Calculated properties

Ba4Bi2Te (I-42d), temperature: 600, bands: hse06, carriers: electrons, doping: 19; strained cells' stresses (r2SCAN+rVV10); longitudinal modulus C_L as entered in AMSET: 53 GPa
Bi2CdSe4 (R-3m); Meep, on r2SCAN+D4 with the gap of HSE06; wire-grid polarizer extinction ratio at 365 nm: 48.9 dB; transmission of the wire grid at 365 nm: 58 %
LiMoO2 (P-1), temperature: 300; PBEsol; phonon contribution to the thermal conductivity along c at 300 K (Peierls–Boltzmann equation, GGA-PBEsol): 3.25 W m⁻¹ K⁻¹
PbAl2O4 (P21); r²SCAN; K_0: 78 GPa
monoclinic silicon telluride (C2/m, monoclinic), temperature: 900, bands: hse06, carriers: electrons, doping: 19; AMSET without the carriers' screening of phonons (r2SCAN's bands fitted to HSE06's, with spin-orbit coupling); AMSET-calculated electron mobility μ_e at 900 K: 8 cm2/V·s; electron mobility μ_e at 900 K along the second-highest-mobility axis (AMSET): 3 cm2/V·s; fraction of electron scattering due to polar phonons in the pure crystal at 900 K: 88 %; polar optical phonon scattering rate of electrons in the pure crystal at 900 K: 174.7 per ps; AMSET carrier mobility at an n-type doping level of 10¹⁹ cm⁻³ and T = 900 K: 6 cm2/V·s; electron conductivity σ_n at 900 K (10¹⁹ electrons/cm³, AMSET): 10 S/cm
tetragonal ZnInN2 (I-42d, tetragonal); r2SCAN+rVV10; spin polarization P of the electric current (P < 0 for minority spin): 0.00 %; v_F (rms): 3.98 10⁵ m/s; ω_p,min over all directions: 4.17 eV; resistivity–MFP product: 11.4 10⁻¹⁶ Ω m²; resistivity × electron MFP, best axis: 11.0 10⁻¹⁶ Ω m²; ρ_0λ along the worst transport axis: 11.6 10⁻¹⁶ Ω m²
hexagonal ordered Ta0.5Nb0.5S2 (P-6m2, hexagonal); vdW-DF-cx; mass density: 5.85 g/cm3; formation energy ΔE_cp relative to the most competing phases: 10 meV atom⁻¹; density of states at the Fermi level: 0.84 per eV per atom
tetragonal Ba2O (P4/nmm, tetragonal); r2SCAN, with independent particles; thin-film extinction coefficient (k) at λ = 365 nm: 0.64; film refractive index at 365 nm: 0.94
Al3CrO6 (R3); HSE06; calculated minimum direct band gap: 5.66 eV
pyrite-type tin dioxide (Pa-3, cubic); r2SCAN+rVV10; formation energy: -1.87 eV atom⁻¹; vs observed: SnO2 (tetragonal, P42/mnm): formation enthalpy = -577.63 kJ/mol (298 K)
monoclinic SiPOF5 (P2_1/m, monoclinic); r2SCAN+rVV10; net spin moment: 0.00 μ_B/atom
Tl3Pt2Ir3Te10 (C2/m); r²SCAN; volume per atom: 30.3 Å³ per atom